At the transition-state theory on HSE06-D3(BJ)//r²SCAN+rVV10 level, Mo(CO)6 adsorbed on a full inhibitor layer of trimethoxy(phenyl)silane (bound by SiPh(OMe)3 + H* → SiC8H11O2* + CH4O; 2.1 per nm²), less one molecule per cell, on a-SiO<sub>2</sub> slab with 4.1 surface OH per nm² (1.45 nm² cell, gas at 10 Pa) (remark: not checked against measurements; one patch of a glass that a learned potential made; the reference layer relaxed to a lower form; the slab has a lower form; with estimated vibrations) shows a log10(θ) at adsorption-desorption equilibrium for the intact molecule, 250 °C, reactions ignored of -4.8.